r²SCAN run on LiThPt2Ga2 (space group P-3m1) finished: CIELAB lightness L* = 77, CIELAB red-green coordinate a* = 4, CIELAB yellow-blue coordinate b* = 11, chroma C* = 11
r²SCAN run on MgHfFe4 (space group #216) finished: CIELAB lightness L* = 79, CIELAB red-green coordinate a* = -1, CIELAB yellow-blue coordinate b* = 7, chroma C* = 8
r²SCAN run on ScRhAgAu (space group #47) finished: CIELAB lightness L* = 83, CIELAB red-green coordinate a* = -1, CIELAB yellow-blue coordinate b* = 1, chroma C* = 1
r²SCAN run on AuPb3 (space group I-42m) finished: CIELAB lightness L* = 88, CIELAB red-green coordinate a* = 1, CIELAB yellow-blue coordinate b* = 1, chroma C* = 1
r2SCAN+rVV10 run on As2Se3 (arsenic triselenide) (space group #163) finished: CIELAB lightness L* = 81, CIELAB red-green coordinate a* = -1, CIELAB yellow-blue coordinate b* = 0.00, chroma C* = 1
r²SCAN run on CoNiGa2 (space group #123) finished: CIELAB lightness L* = 70, CIELAB red-green coordinate a* = 2, CIELAB yellow-blue coordinate b* = -2, chroma C* = 3
r²SCAN run on Cu2MnSb (space group #123) finished: CIELAB lightness L* = 82, CIELAB red-green coordinate a* = -7, CIELAB yellow-blue coordinate b* = 7, chroma C* = 10
r²SCAN run on Y2MnRuSi2 (space group #115) finished: CIELAB lightness L* = 74, CIELAB red-green coordinate a* = 5, CIELAB yellow-blue coordinate b* = 6, chroma C* = 7
r²SCAN run on MgZr4Co5 (space group #123) finished: CIELAB lightness L* = 75, CIELAB red-green coordinate a* = 0.00, CIELAB yellow-blue coordinate b* = -1, chroma C* = 1
r²SCAN run on Nb2NiSn (space group P4/mmm) finished: CIELAB lightness L* = 76, CIELAB red-green coordinate a* = 1, CIELAB yellow-blue coordinate b* = 4, chroma C* = 4
r²SCAN run on MnRuRhAl (space group #216) finished: CIELAB lightness L* = 78, CIELAB red-green coordinate a* = 1, CIELAB yellow-blue coordinate b* = 3, chroma C* = 4
r²SCAN run on La3ScMg4 (space group #123) finished: CIELAB lightness L* = 81, CIELAB red-green coordinate a* = 5, CIELAB yellow-blue coordinate b* = 2, chroma C* = 5